Computed values

clean a-InGaZnO$_{4}$, etch step *Zn + *OH + HF(g) → *Zn-F + H2O(g) (HF turning OH into H2O, with its F going to Zn; once the site has reacted with 1 HF), 1.16 nm² cell by RPBE//r2SCAN+rVV10 (remark: not checked against measurements; a barrierless path may exist; one patch of a glass that a learned potential made; other bonds change too; the saddle may be that of another motion) → reverse barrier height referenced to the adsorbed products 1.01 eV, E$_{a}$,overall (largest rise from any state to a later one, incl. desorption) 0.77 eV
wurtzite-structure Al$_{0.75}$Sc$_{0.25}$N with 8.33% of its cation sites occupied by B, stress-free, one quasi-random Al32Sc12B4N48 cell, uniform polarization reversal through the layered hexagonal structure by HSE06 on r2SCAN+rVV10 geometries → calculated E$_{g}$ (at the transition state) 3.0 eV
clean (110) surface of NiAl, Br atom (bonded to Al and 2 Ni of the surface) of reacted HBr (split into Br (on Al and Ni) and H (on Ni)), coverage 1.08 per nm² by r2SCAN ΔSCF on r2SCAN+rVV10 geometries (remark: its lab check passed, but had no case like this; other products may be lower) → Br 3d5/2 core-electron binding energy (CEBE) from E$_{F}$ on a scale anchored to one measured line 69.23 eV
α-quartz SiO2(0001) with 9.7 geminal silanols per nm², etch step (*O)2SiF2 + HCl(g) → (*O)SiClF2 + *OH (HCl breaking the Si-O back bond), 1.44 nm² cell by RPBE//r2SCAN+rVV10 (remark: r2SCAN+rVV10 missed its lab check on barriers; a higher saddle may lie on the way; the saddle covers only a later part of the step) → intrinsic barrier from the adsorbed state 1.80 eV, E$_{TS}$ − E$_{separated}$ reactants 1.63 eV
near-interface O vacancy with 2 N substituting for 2 adjacent O in model 2 of a-SiO$_{2}$ on a-InGaZnO$_{4}$, 3.2 Å into the amorphous InGaZnO4 from interface 1 by TASK (remark: one site in one model; a metastable level in HSE06; the defect moves or rebonds away from this site; includes a wider rearrangement of the stack; the same calculation in HSE06 missed its lab check) → (+2/+1) charge transition level above the VBM of amorphous InGaZnO$_{4}$ 1.36 eV
Mo in Im$\bar{3}$m, self-supporting film (orientation (100), thickness 0.95 nm), 6 atomic layers, 300 K, current along [001] by r²SCAN (remark: not checked against measurements) → ballistic conductance per width G/W at -0.2 eV relative to the Fermi level 14.8 G₀/nm, ballistic conductance per width G/W at -0.1 eV relative to the Fermi level 13.2 G₀/nm, ballistic conductance per width G/W at +0.1 eV relative to the Fermi level 11.3 G₀/nm, ballistic conductance per width G/W at +0.2 eV relative to the Fermi level 9.15 G₀/nm
gas-phase reaction AlMe2Cl(AsH3) → AlMe2Cl + AsH3 by PBE0-D3(BJ) → d$_{reactant}$(Al-As), leaving ligand 2.681 Å, total Wiberg-Mayer bond order to the dissociating ligand 0.45, relaxed bond stiffness (inverse compliance) of the bond being cleaved 39 N/m, Bader charge of the leaving ligand in the reactant 0.04 e, electronic dissociation energy to unrelaxed fragments 65 kJ/mol
diamond-cubic Ge in Fd$\bar{3}$m, Cr interstitial by HSE (remark: a lower state may be missing; a further charge may be stable; this method missed its lab check) → highest thermodynamically stable charge state 1 e, lowest stable charge state q 0.00 e
RuCp2 adsorbed on β-Si3N4(0001) with 6.0 F and 6.0 NH per nm², coverage 0.67 per nm², intact by ωB97M-V//r2SCAN+rVV10 (remark: not checked against measurements) → binding energy to the surface (negative if bound) -0.60 eV
CF$_{3}$COOH adsorbed on Si(100)-(2×1) with one OH and one H per dimer, all OH on the same side of the row, coverage 0.85 per nm², intact by r2SCAN+rVV10 (remark: at best metastable, as a reacted form is lower in r2SCAN+rVV10) → net charge of the adsorbed species by Bader partitioning -0.06 e, ΔE$_{vac}$ on adsorption 0.32 eV
Ru in P6$_{3}$/mmc, N interstitial at the (0001) I1 stacking fault by RPBE on r2SCAN geometries (remark: not checked against measurements) → segregation energy at the lowest-energy site in the fault (negative = bound) -0.856 eV
reaction TiBr4(g) + 1/2 H2(g) + NH3(g) → TiN(s) + 4 HBr(g) by RPBE//rev-vdW-DF2 (remark: this method missed its lab check, putting depositions too far uphill) → reaction energy (electronic) 2.53 eV, Δ$_{r}$G at 200 °C, p$_{i}$ = 1 bar for every gas 1.36 eV, Δ$_{r}$G at 300 °C, p$_{i}$ = 1 bar for every gas 1.18 eV, Δ$_{r}$G at 400 °C, p$_{i}$ = 1 bar for every gas 1.01 eV